Task: estimate the r2SCAN result for AlSr3PO3 (P63/mmc).
Answer: lowest zone-center optical phonon frequency (negative if imaginary) -135.2 cm-1, average electronic part of the relative permittivity 4.961 and directionally averaged long-wavelength refractive index 2.227

Task: estimate the r2SCAN result for AlCa3O (Pm-3m) (uniaxially strained by -1% along [110]).
Answer: lowest zone-center optical phonon frequency (negative if imaginary) 148.6 cm-1

Q: What does PBEsol give for Pt3Ti (I4/mmm)?
A: The lowest zone-center optical phonon frequency (negative if imaginary) is 106.2 cm-1.

Task: estimate the PET-OMat-S (machine-learned potential) result for SnNi4Lu (Cmmm).
Answer: lowest zone-center optical phonon frequency (negative if imaginary) 64.87 cm-1

Q: What does PBEsol give for GaPb2La3 (P-3m1)?
A: The lowest zone-center optical phonon frequency (negative if imaginary) is 39.85 cm-1.

Task: estimate the PET-OMat-S (machine-learned potential) result for Hf2CuP3 (P-4m2).
Answer: lowest zone-center optical phonon frequency (negative if imaginary) 49.89 cm-1

Q: What does r²SCAN+rVV10 give for SiP (P-3m1)?
A: The lowest zone-center optical phonon frequency (negative if imaginary) is 114.1 cm-1, the mean κ_lat (T = 300 K) is 76.84 W/(m K), the lattice thermal conductivity perpendicular to the c axis at room temperature is 113.5 W/(m K), the lattice thermal conductivity κ_L along c at room temperature is 3.535 W/(m K) and the average κ_L at room temperature (isotopically pure) is 78.87 W/(m K).

Q: What does optB88-vdW give for TeSe2 (C2/m) (uniaxially strained by +1% along [001])?
A: The lowest zone-center optical phonon frequency (negative if imaginary) is -69.39 cm-1.

Task: estimate the SevenNet-l3i5+D3(BJ) (machine-learned potential) result for In6NP4As (R3) (biaxial ε_∥ = +1%, (0001) plane).
Answer: lowest zone-center optical phonon frequency (negative if imaginary) 59.38 cm-1

Q: What does r2SCAN give for CaCl4 (P-1)?
A: The lowest zone-center optical phonon frequency (negative if imaginary) is 46.22 cm-1, the average electronic part of the relative permittivity is 3.465 and the directionally averaged long-wavelength refractive index is 1.861.

Task: estimate the r2SCAN result for TaLaBa2O6 (C2/m) (biaxial ε_∥ = -1%, (001) plane).
Answer: lowest zone-center optical phonon frequency (negative if imaginary) 73.67 cm-1, average electronic part of the relative permittivity 4.323 and directionally averaged long-wavelength refractive index 2.079

Task: estimate the SevenNet-0 (machine-learned potential) result for Ga2BiAsO8 (Cmmm) (on the lattice of Ga2BiSbO8).
Answer: lowest zone-center optical phonon frequency (negative if imaginary) 92.97 cm-1

Q: What does PBEsol give for AuAlSe2 (P42/m)?
A: The lowest zone-center optical phonon frequency (negative if imaginary) is 40.70 cm-1, the average electronic part of the relative permittivity is 5.892, the directionally averaged long-wavelength refractive index is 2.427 and the signed birefringence (n_ε − n_ω) is 0.086.

Q: What does PBEsol give for K2CaGeO4 (I-4)?
A: The lowest zone-center optical phonon frequency (negative if imaginary) is 67.14 cm-1, the average electronic part of the relative permittivity is 2.865, the directionally averaged long-wavelength refractive index is 1.693 and the signed birefringence (n_ε − n_ω) is -0.016.

Task: estimate the rev-vdW-DF2 result for AuBr (Cmme).
Answer: lowest zone-center optical phonon frequency (negative if imaginary) 46.99 cm-1

Q: What does r2SCAN give for Rb2HfCl6 (P-3m1) (on the lattice of Rb2TiCl6)?
A: The lowest zone-center optical phonon frequency (negative if imaginary) is 42.84 cm-1, the average electronic part of the relative permittivity is 2.942, the directionally averaged long-wavelength refractive index is 1.715 and the signed birefringence (n_ε − n_ω) is -0.024.